crystal	space group	functional	result
cubic Bi2CaO4	Fd-3m, cubic	CHGNet 0.3.0 (machine-learned potential)	energy per atom referenced to the R3m structure 15.82 meV atom⁻¹
tetragonal Ga2FeTe4	P-42m, tetragonal	HSE06 hybrid DFT	highest spin moment of any atom 3.482 μB